Computed values

DFT (PBEsol) predicts that tetragonal magnesium germanium diphosphide (MgGeP2) [P-4m2, no. 115] has a minimum optical phonon frequency ω_min at the Γ point (imaginary modes negative) of 90.31 cm-1.
DFT (r2SCAN) predicts that BeO [I4/m] (+3% biaxial strain in the (001) plane) has a minimum optical phonon frequency ω_min at the Γ point (imaginary modes negative) of 260.1 cm-1, a direction-averaged lattice contribution to the thermal conductivity at room temperature of 63.56 W/(m K), a κL (⊥ c, 300 K) of 51.56 W/(m K), a lattice thermal conductivity in the c direction at room temperature of 87.54 W/(m K) and an orientation-averaged phonon thermal conductivity at room temperature for isotopically pure material of 63.69 W/(m K). Measurements on unstrained BeO (P63mc) find a thermal conductivity of 210 W/(m K) (300 K). Measurements on unstrained BeO (bromellite, P63mc) find a thermal conductivity of 370 W/(m K) (in the basal plane). Measurements on unstrained BeO (wurtzite, P63mc) find a thermal conductivity of 250 W/(m K) (ceramic).
hybrid DFT (HSE06) predicts that magnesium metagermanate ilmenite has a minimum optical phonon frequency ω_min at the Γ point (imaginary modes negative) of 205.6 cm-1.
rVV10 predicts that trigonal Sn3S5Te [P3m1, no. 156] (constrained to the Zr3S5Te lattice) has a minimum optical phonon frequency ω_min at the Γ point (imaginary modes negative) of 20.93 cm-1.